DFT-PBEsol run on monoclinic As5Be8PRb2 (P2/m) finished: formation energy per atom = -0.21 eV per atom
r²SCAN+D3(BJ) run on monoclinic Hf2S3Te (C2/m) finished: formation energy per atom = -1.66 eV per atom
DFT-HSE06 run on tetragonal BeHg3Te4 (beryllium mercury telluride) (I-42m) finished: formation energy per atom = -0.31 eV per atom
DFT-HSE06 run on Au2Ag2Ga (C2/c) finished: formation energy per atom = -0.09 eV per atom
PET-MAD-S 1.6 (machine-learned potential) run on Mg5SSe4 (Imm2) finished: formation energy per atom = -1.51 eV per atom
DFT-r2SCAN run on monoclinic AuCaClO2Sr (P2/m) finished: formation energy per atom = -2.34 eV per atom
r²SCAN+rVV10 run on orthorhombic intermetallic ScTi3 (Cmcm) (remark: doubtful: it includes the strain energy of another functional's geometry) finished: formation energy per atom = 0.06 eV per atom
MACE-MPA-0 (machine-learned potential) run on trigonal CrMo2N6W2Zr (P312) finished: formation energy per atom = -0.45 eV per atom
r²SCAN+rVV10 run on cubic NiBiSe (nickel bismuth selenide) (P2_13) finished: formation energy per atom = -0.27 eV per atom
rVV10 run on triclinic S7Sn2TeW2 (P1) finished: formation energy per atom = -0.36 eV per atom
HSE06+D3(BJ) run on InBi2Se4 (R-3m), sheet, 1 layer (remark: doubtful: it includes the strain energy of another functional's geometry) finished: formation energy per atom = -0.32 eV per atom
DFT (LDA) run on tetragonal intermetallic CrPt12Pd3 (P4/mmm) (remark: doubtful: it includes the strain energy of another functional's geometry) finished: formation energy per atom = -0.06 eV per atom
r²SCAN+D3(BJ)-ATM run on monoclinic intermetallic Mg2CdSc6In3 (C2/m) finished: formation energy per atom = -0.40 eV per atom
mBEEF run on orthorhombic ZrSe (zirconium selenide) (Cmcm) finished: formation energy per atom = -1.31 eV per atom
DFT-PBEsol run on tetragonal intermetallic CoPt4Ni4 (I4/mmm) finished: formation energy per atom = -0.03 eV per atom
DFT-HSE06 run on Mg3CdCu6Ga2 (P3m1) (remark: doubtful: it includes the strain energy of another functional's geometry) finished: formation energy per atom = -0.21 eV per atom
PET-MAD-S 1.6 (machine-learned potential) run on orthorhombic Y3AlSe2 (yttrium aluminum selenide) (Immm) finished: formation energy per atom = -1.53 eV per atom
DFT-r2SCAN run on LuCuCoAsP (C2221) finished: formation energy per atom = -0.64 eV per atom
DFT-r2SCAN run on tetragonal intermetallic Nb5Mo4Fe (P4/mmm) (remark: doubtful: it includes the strain energy of another functional's geometry) finished: formation energy per atom = -0.07 eV per atom
DFT-HSE06 run on Ge5Si2C9 (Pm) finished: formation energy per atom = 0.80 eV per atom
LAK run on monoclinic PtPdNi2Ge4 (platinum palladium nickel germanide) (Pm) (remark: doubtful: it includes the strain energy of another functional's geometry) finished: formation energy per atom = -0.25 eV per atom
DFT-PBEsol run on orthorhombic ZrTiV4N2 (zirconium titanium vanadium nitride) (Imma) finished: formation energy per atom = -0.96 eV per atom
DFT-PBEsol run on L12 Rh3Ta finished: formation energy per atom = -0.62 eV per atom
PET-MAD-S 1.6 (machine-learned potential) run on tetragonal intermetallic TaRu2In (P4/mmm) finished: formation energy per atom = -0.42 eV per atom